First-principles data

Task: estimate the r2SCAN+rVV10 result for the band of the C-H stretch of CH2 bonded to C and N (the higher in wavenumber of 2 such; one mode per cell) at the reacting site after the step O-H* + Hf(NEtMe)4 → O-Hf(NEtMe)3* + HNEtMe on α-cristobalite SiO2(101) with 4.9 single silanols per nm² (1.6 nm² cell) (remark: not checked against measurements; the product may have lower forms).
Answer: per-cell infrared absorption intensity for light polarized normal to the surface 6.4 km/mol